Formula & Symmetry & Case & Method & Shear modulus [GPa] & Elastic modulus [GPa] & lab value \\
\hline
RhSn₃ & Cmce & - & DFT-r2SCAN & 50 & 126 & - \\
Fe5Co4Ge & C2/m & - & DFT-r2SCAN & 109 & 273 & - \\
V₂PtC & P6₃/mmc & - & DFT-r2SCAN & 127 & 327 & - \\
Co2GaAl & Fm-3m & - & DFT-r2SCAN & 118 & 290 & - \\
BaBi2Mo4O16 & C2/c & - & r2SCAN+rVV10 & 30 & 75 & - \\
mullite-type Al₅O₆(BO₃) & - & - & DFT-r2SCAN & 84 & 218 & shear modulus 85 GPa (ceramic, 99% dense), Young's modulus 214 GPa (ceramic, 99% dense) \\
V2F7 & C2/c & - & r2SCAN+U & 19 & 47 & - \\
Ni₅O₈ & R3̄m & - & r2SCAN+U & 75 & 189 & - \\
Cd₂TeSe & P4̄m2 & - & r2SCAN+rVV10 & 14 & 38 & - \\
Cr₄Al & I4/m & no spin & DFT-r2SCAN & 132 & 333 & - \\
RbNaS & P4/nmm & - & DFT-r2SCAN & 13 & 33 & - \\
TiTaSi & I4/mmm & - & DFT-r2SCAN & 93 & 239 & - \\
AlSiCN & Pmn21 & - & DFT-r2SCAN & 160 & 386 & - \\
TcFe₃Si₈ & P4/mmm & - & DFT-r2SCAN & 118 & 288 & - \\
Li4Sr3P4 & Immm & - & r2SCAN+rVV10 & 41 & 97 & - \\
Gd₂Fe₂I & P6₃/mmc & - & DFT-PBEsol & 36 & 92 & - \\
Ga₂Se₂S & Imm2 & - & r2SCAN+rVV10 & 24 & 60 & - \\
CuZn₂AlS₄ & I4̄2m & - & DFT-r2SCAN & 37 & 96 & - \\
YZrGa & I4/mmm & - & DFT-r2SCAN & 42 & 106 & - \\
NaDyTi₂O₆ & Pmn2₁ & - & r2SCAN+U & 93 & 238 & - \\
Ba3PdIn2 & C2/c & - & DFT-r2SCAN & 9.1 & 24 & - \\
spinel CdIn₂O₄ & Fd3̄m & - & DFT-r2SCAN & 48 & 129 & - \\
CoCu₈ & I4/mmm & - & DFT-r2SCAN & 61 & 163 & - \\
TiVN & P4/nmm & - & DFT-r2SCAN & 140 & 351 & - \\